First-principles data

r²SCAN run on La2In2Ge (space group Cmcm) finished: number of 5p electrons per indium atom in filled states = 2.1, DOS-weighted average of E − E_F over occupied In 5p states = -2.44 eV, number of 4s electrons per germanium atom in filled states = 1.3, DOS-weighted average of E − E_F over occupied Ge 4s states = -8.37 eV, number of 4p electrons per germanium atom in filled states = 2.9, DOS-weighted average of E − E_F over occupied Ge 4p states = -2.19 eV
r²SCAN run on TiPdZnAl (space group F-43m) finished: E_form = -0.53 eV atom⁻¹
r²SCAN run on monoclinic Sc8Co2Al (space group C2/m) finished: net magnetization = 0.00 Bohr magnetons per atom
r²SCAN run on orthorhombic Ti4AsN2 (space group Cmcm) finished: unscreened plasma frequency = 2.91 eV, root-mean-square Fermi velocity = 2.97 ×10⁵ m/s, interconnect figure of merit ρλ = 19.2 ×10⁻¹⁶ Ω m², lowest Drude plasma frequency = 1.91 eV, max. plasma freq. = 3.51 eV, best-axis ρλ = 13.0 ×10⁻¹⁶ Ω m²
HSE run on orthorhombic Sr2AlTiS5 (space group Cmc21) finished: largest magnitude of the magnetisation integrated over one Ti-centred atomic sphere = 0.80 μB
r²SCAN run on tetragonal LaYGa6 (space group P4/mmm) finished: real part of the dielectric constant at a wavelength of 633 nm = -18, ε_2 at 633 nm = 33
r2SCAN+rVV10 run on trigonal FeNb2S4 (space group P-3m1) finished: shear modulus μ = 45.8 GPa, Young's modulus (Y) = 114 GPa, Poisson's ratio = 0.24, density = 5.21 g/cc, bulk modulus under hydrostatic loading = 66.4 GPa, universal anisotropic index = 1.7
r²SCAN run on rhombohedral Sr2In17 (space group R-3m) finished: small-sphere absorption in water over the 400–700 nm range = 9.0 μm²/μm³, small-sphere absorption in water over the 700–1350 nm range = 1.8 μm²/μm³
r²SCAN run on orthorhombic La2Ag3Au4 (space group Fmmm) finished: Fermi-level DOS including spin-orbit effects = 0.57 per eV per atom
r²SCAN run on MgAu2Al (space group Fm-3m) finished: number of 5d electrons per gold atom in filled states = 9.7, DOS-weighted average of E − E_F over occupied Au 5d states = -5.55 eV, number of 3p electrons per aluminum atom in filled states = 2.9, DOS-weighted average of E − E_F over occupied Al 3p states = -4.13 eV
r²SCAN run on trigonal BaLaCu2As2 (space group P-3m1) (remark: metallic, and in good metals electrons carry most of the heat) finished: electron thermal conductivity k_e at 300 K (WF law) = 7.4 W/(m K), B/G = 1.62, compressional wave velocity = 4.49 km s⁻¹, transverse sound velocity = 2.62 km s⁻¹, Debye velocity = 2.90 km s⁻¹, θ_D = 303 K, minimal lattice thermal conductivity (k_min) = 0.66 W/(m K)
r2SCAN+rVV10 run on rhombohedral TlGdSeS (space group R3m) finished: E_form = -1.63 eV atom⁻¹